Calculated properties

formula & space group & case & method & remark & result \\
\hline
diamond cubic silicon & Fd$\bar{3}$m & gold–germanium defect pair (Au$_{\mathrm{Si}}$–Ge$_{\mathrm{Si}}$), μ$_{tot}$(q = +1) = 2 μB, μ$_{tot}$(q = 0) = 3 μB & HISS & the spin is unsure; such values missed their lab check & reorganization energy in charge state +1, from the optimized geometry of charge state 0 0.12 eV; S (q = +1, from the q = 0 geometry) 5.7; ħω_eff, charge state q = +1, along the +1/0 configuration coordinate 20 meV; reorganization energy in charge state 0, from the optimized geometry of charge state +1 0.11 eV; S (q = 0, from the q = +1 geometry) 5.6; ħω_eff, charge state q = 0, along the +1/0 configuration coordinate 21 meV \\
4H-silicon carbide & - & aluminum–vacancy defect pair (Al$_{\mathrm{Si}}$–v$_{\mathrm{C}}$), on the hexagonal site of Si and the quasi-cubic site of C, magnetic moment 0 μB at charge -1 and 1 μB at charge -2, metastable configuration at charge -1 & HISS & the spin is unsure; a lower electronic state was found; such values missed their lab check & reorganization energy in charge state -1, from the optimized geometry of charge state -2 0.64 eV; S (q = -1, from the q = -2 geometry) 17; ħω_eff, charge state q = -1, along the -1/-2 configuration coordinate 34 meV; reorganization energy in charge state -2, from the optimized geometry of charge state -1 0.62 eV; S (q = -2, from the q = -1 geometry) 16; ħω_eff, charge state q = -2, along the -1/-2 configuration coordinate 35 meV \\